non-crystalline Ga-Zn oxide of metal composition Ga:Zn = 5:1, O atom (bonded to 3 Ga at 1.84 to 1.93 Å), defect-free quenched configuration #8 by HSE06 on r2SCAN geometries (remark: such values missed their lab check; a learned potential made the glass) -> oxygen-17 quadrupolar coupling C_Q 4.93 MHz
non-crystalline In-Ga oxide of metal composition In:Ga = 3:1, O atom (of a hydroxyl; neighbours In at 2.29 Å (which has 6 O), In at 2.40 Å (6 O), In at 2.44 Å (6 O); H at 0.981 Å; 0.98 Å from the defect) at interstitial H (charge +1; as a hydroxyl; nearest metals In at 2.5 Å, In at 2.7 Å, In at 2.9 Å, In at 3.2 Å and In at 3.3 Å) by HSE06 ΔSCF on r2SCAN geometries (remark: a learned potential made the glass; without the cell's charged background, about 0.2 eV higher per unit of positive charge) -> ΔE_B(O 1s) with respect to the pristine-film O average 1.33 eV
polar orthorhombic (Pca21) HfO2 with Ga on 9.38% of the cation sites and V on 9.38% of the cation sites, stress-free, one quasi-random Hf26Ga3V3O64 cell by DFT (LDA) (remark: not checked against measurements; uncertain, as one strain is very soft) -> bulk modulus (Voigt–Reuss–Hill average) 202 GPa, polycrystalline shear modulus in the Hill approximation 81 GPa
reaction Ru(PhEt)* + O* → Ru* + cyclo[C(CH2CH3)CH(O)CHCHCHCH]* on Ru(10-11), PhEt: ethylbenzene by r2SCAN+rVV10//rev-vdW-DF2 (remark: this method puts whole depositions too far uphill) -> reaction energy at infinite separation of the adsorbed species 0.85 eV
hexagonal La₂O₃ (P3̄m1), Ge-Al pair (Ge_{La}–Al_{La}), charge -1, C1 but nearly Cs symmetry, local vibrational mode: the 2nd highest of 4, mainly a stretch of O-Al by DFT (r2SCAN) -> fraction of the mode's kinetic energy on one O atom 1.79 Å from the defect Al atom 0.51, fraction of the mode's kinetic energy localized on the defect's Al atom 0.23, fraction of the mode's kinetic energy on one O atom 1.83 Å from the defect Al atom 0.14, fraction of the mode's kinetic energy on one O atom 1.77 Å from the defect Al atom 0.07, angle of the mode eigenvector to the crystallographic c axis at the defect's aluminum atom 81 °
RhAl (Pm-3m), Br trapped at a vacancy of Rh, Br next to 8 Al and 6 Rh, including the vacancy's formation, Br taken from Br2 gas, removed Rh referred to the pure element by r2SCAN+rVV10 on rescaled r2SCAN geometries (remark: not checked against measurements) -> solution energy E_sol excluding zero-point energy 6.03 eV, heat of solution with the ZPE correction calculated in r2SCAN 6.04 eV
ZnSe, P atom occupying a Se lattice site, net spin moment: 1 μB for charge 0, 0 μB for charge -1 by hybrid DFT (HSE06) (remark: from an extrapolated curve; such barriers missed their lab check, and real ones can be far lower) -> ΔE_b for hole capture, q = -1 (classical, from potential energy curves along the configuration coordinate) 0.01 eV, Marcus activation energy for hole capture by the defect in charge state -1 0.00 eV
low-density non-crystalline InGaZnO₄ (mass density 5.24 g/cm³), In atom (neighbours O at 2.06, 2.07, 2.17, 2.18, 2.32 and 2.42 Å; nearest metal Zn at 2.97 Å; 7.2 Å from the defect) at an O vacancy holding one H (charge 0; as H on metal; the missing O was bonded to 2 Ga and 1 Zn; nearest metals Ga at 1.7 Å, Zn at 2.0 Å, Ga at 2.3 Å, Zn at 3.0 Å and Zn at 3.4 Å) by DFT (r2SCAN) (remark: not checked against measurements; a learned potential made the glass; it may ionize in a larger cell; this method's Ga and In couplings were 30 to 70% too small in two measured radicals; the isotropic part lacks core polarization; this form is never the stable one in HSE06) -> a_iso(¹¹⁵In) 81.2 MHz, weakest principal hyperfine coupling to the indium-115 nucleus 79.3 MHz, intermediate-magnitude principal value of the ¹¹⁵In hyperfine tensor 79.7 MHz, ¹¹⁵In HFCC (largest-magnitude principal component) 84.7 MHz
reaction Ir(CH2CHCHCH2)(Cp)* + O* → Ir(CH2CHCCH2)(Cp)* + OH* on Ir(111) precovered with 7.4 O per nm², 1.61 nm² surface supercell by rev-vdW-DF2 (remark: this method missed its lab check on clean surfaces' barriers; the barrier may be too high, as the path starts above the reactants' lowest state; a lower path, on which other bonds change too, may exist) -> activation barrier with respect to the separately adsorbed reactants 1.57 eV
the aqueous cleavage of the Si-C bond of Si(OSiH3)(OH)2-CH3 (a cluster model of a low-k organosilicate) by F⁻ with NH4⁺, 3 further explicit waters, etchant at 1 mol/L, its parts already together, associative path by ωB97M-V/C-PCM//B3LYP-D4 (remark: this method missed its lab check; the change with temperature is unreliable) -> log10(k_Eyring/s⁻¹) per bond at 80 °C with 1 mol/L pre-associated etchant -12.9
the reaction CH2NH2* → CH2NH* + H* on Al/Cu-terminated η2-CuAl(001) (axes b < c < a) by RPBE//rev-vdW-DF2 -> E_a from the adsorbed reactant 1.27 eV
trigonal Ni₂Al₃ (P3̄m1), Br hopping between interstitial positions, resting configuration: Br substituting for Ni, displaced Ni atom pushed off its site, maximum-diffusivity direction within the (001) plane, P_HBr = P_H₂ = 1 bar, dilute solution assumed, no compound formed by PBEsol + harmonic transition-state theory on rescaled r2SCAN geometries and vibrations (remark: not checked against measurements; the lowest interstitial has a host atom off its site, which may take a high barrier to reach; one saddle of the network is mostly a move of host atoms, with an assumed prefactor; reaching this path from the most stable site may cost more) -> log10 P (permeability in atoms/m/s, T = 100 °C) -38.7, log10 P (permeability in atoms/m/s, T = 400 °C) -13.9, log10 P (permeability in atoms/m/s, T = 800 °C) -2.3